{"compound": "Ba2CuZnO4", "space_group": "P4/mmm", "method": "vdW-DF2", "DOS within ~0.4 eV of EF [states/eV per atom]": 0.114}
{"compound": "Mg14CuBi", "space_group": "P-6m2", "method": "vdW-DF3-opt1", "DOS within ~0.4 eV of EF [states/eV per atom]": 0.430}
{"compound": "tetragonal Ba₂In₅Al₃", "space_group": "P4̄m2, #115", "method": "HSE06", "DOS within ~0.4 eV of EF [states/eV per atom]": 0.232}
{"compound": "trigonal Hf₂CoCu₃Al₂", "space_group": "P3m1, #156", "system": "neutral native aluminum interstitial (Alᵢ), cell size N_atoms = 32", "method": "r²SCAN+rVV10", "DOS within ~0.4 eV of EF [states/eV per atom]": 0.396}
{"compound": "tetragonal VMoO₅", "space_group": "P4/n, #85", "system": "substitutional niobium impurity at the molybdenum site (Nb_Mo), 1-in-4 replacement", "method": "OFR2", "DOS within ~0.4 eV of EF [states/eV per atom]": 0.153, "spin polarization around the Fermi energy [%]": 59.21, "total spin magnetic moment of the cell [μ_B]": 2.927, "highest spin moment of any atom [μ_B]": 0.629}
{"compound": "monoclinic In₅N₂PAs₂", "space_group": "Cm, #8", "system": "neutral interstitial copper atom (Cuᵢ), cell size N_atoms = 30", "method": "PBEsol", "DOS within ~0.4 eV of EF [states/eV per atom]": 0.126}
{"compound": "tetragonal Sr₃Ca₄", "space_group": "I4/mmm, #139", "method": "PBEsol", "DOS within ~0.4 eV of EF [states/eV per atom]": 1.370}
{"compound": "CaF2-type NiSi₂", "method": "LDA", "DOS within ~0.4 eV of EF [states/eV per atom]": 0.286}
{"compound": "monoclinic Sr₂Cu₂Zn", "space_group": "C2/m, #12", "method": "AM05", "DOS within ~0.4 eV of EF [states/eV per atom]": 0.541}
{"compound": "La8As5S3", "space_group": "R-3m", "method": "MS1", "DOS within ~0.4 eV of EF [states/eV per atom]": 0.334}
{"compound": "hexagonal Ba₅Ga₅Sn", "space_group": "P6̄m2, #187", "system": "substitutional silicon impurity at the gallium site (SiGa) (3-fold site), 1-in-20 replacement", "method": "PBEsol", "DOS within ~0.4 eV of EF [states/eV per atom]": 0.410}
{"compound": "Ru5Co", "space_group": "P-3m1", "system": "Ag substituting for Ru (site 5 of 5), 10% Ag", "method": "HSEsol", "DOS within ~0.4 eV of EF [states/eV per atom]": 0.585, "highest spin moment of any atom [μ_B]": 2.212}
{"compound": "rhombohedral In₂Te₃", "space_group": "R3̄c, #167", "method": "WC", "remark": "doubtful", "DOS within ~0.4 eV of EF [states/eV per atom]": 0.300}
{"compound": "rhombohedral SrPd₂Ga", "space_group": "R3̄m, #166", "method": "HSE06", "DOS within ~0.4 eV of EF [states/eV per atom]": 0.341}
{"compound": "Nb4N5", "space_group": "I4/m", "system": "Na substituting for Nb, 1 in 16", "method": "HSE12", "DOS within ~0.4 eV of EF [states/eV per atom]": 0.091}
{"compound": "monoclinic Sc₅GeS₅", "space_group": "C2/m, #12", "system": "substitutional chlorine impurity at the sulfur site (ClS) (site 2 of 3), 1-in-20 replacement", "method": "r²SCAN+SOC", "DOS within ~0.4 eV of EF [states/eV per atom]": 0.250}
{"compound": "Si4C3Ge", "space_group": "Amm2", "method": "MS2", "DOS within ~0.4 eV of EF [states/eV per atom]": 0.101}
{"compound": "monoclinic RuPd₃Si₂Ge₂", "space_group": "Pm, #6", "method": "vdW-DF-cx", "DOS within ~0.4 eV of EF [states/eV per atom]": 0.297, "ΔE_mix vs. Pm RuPd₃Ge₄ and Pm RuPd₃Si₄ [meV atom⁻¹]": 24.14}
{"compound": "tetragonal Mo₂FeB₂", "space_group": "P4/mbm, #127", "system": "substitutional ruthenium impurity at the iron site (RuFe), 1-in-6 replacement", "method": "LDA", "DOS within ~0.4 eV of EF [states/eV per atom]": 0.633, "spin polarization around the Fermi energy [%]": -21.31, "total spin magnetic moment of the cell [μ_B]": 8.69, "highest spin moment of any atom [μ_B]": 1.512}
{"compound": "orthorhombic Pd₃Bi", "space_group": "Pmma, #51", "system": "neutral missing palladium atom (VPd) (site 3 of 4), cell size N_atoms = 32", "method": "HSE06", "DOS within ~0.4 eV of EF [states/eV per atom]": 0.376}
{"compound": "Ge2Si3C3", "space_group": "Amm2", "system": "neutral Si vacancy (3-fold site), 32-atom cell", "method": "LDA", "DOS within ~0.4 eV of EF [states/eV per atom]": 0.118}
{"compound": "monoclinic Pt₈AgPd₃Ge₄", "space_group": "Cm, #8", "method": "HISS+SOC", "DOS within ~0.4 eV of EF [states/eV per atom]": 0.242}
{"compound": "tetragonal LaHfRh₂", "space_group": "P4/mmm, #123", "system": "neutral missing rhodium atom (VRh), cell size N_atoms = 32", "method": "HSE06", "DOS within ~0.4 eV of EF [states/eV per atom]": 0.642}
{"compound": "orthorhombic La₅Rh₂Ge", "space_group": "Fmmm, #69", "method": "r2SCAN", "DOS within ~0.4 eV of EF [states/eV per atom]": 0.849}
{"compound": "hexagonal TiPdGe", "space_group": "P6̄2m, #189", "method": "vdW-DF3-opt1", "DOS within ~0.4 eV of EF [states/eV per atom]": 0.629}
{"compound": "PtBiSb", "space_group": "P213", "method": "r2SCAN", "DOS within ~0.4 eV of EF [states/eV per atom]": 0.240}
{"compound": "tetragonal Au₇AgGa₂Sb₂", "space_group": "I4/mmm, #139", "system": "neutral missing gold atom (VAu) (10-fold site), cell size N_atoms = 24", "method": "r2SCAN", "DOS within ~0.4 eV of EF [states/eV per atom]": 0.374}
{"compound": "orthorhombic La₂Ni₃IrGe₄", "space_group": "Cmm2, #35", "system": "substitutional indium impurity at the germanium site (InGe) (next to 2 Ir and 2 Ni), 1-in-12 replacement", "method": "optB88-vdW", "DOS within ~0.4 eV of EF [states/eV per atom]": 0.701}
{"compound": "Co2ZrSi2", "space_group": "I4/mmm", "system": "In substituting for Co, 10% In", "method": "LDA", "DOS within ~0.4 eV of EF [states/eV per atom]": 0.603}
{"compound": "cubic Laves phase TaCr₂", "system": "substitutional lithium impurity at the chromium site (LiCr), 1-in-16 replacement", "method": "r2SCAN", "DOS within ~0.4 eV of EF [states/eV per atom]": 0.740}
{"compound": "tetragonal Pd₄S", "space_group": "P4̄2₁c, #114", "method": "rSCAN", "DOS within ~0.4 eV of EF [states/eV per atom]": 0.585}
{"compound": "hexagonal Nb₂WCN₂", "space_group": "P6̄m2, #187", "method": "r²SCAN-L", "DOS within ~0.4 eV of EF [states/eV per atom]": 0.241}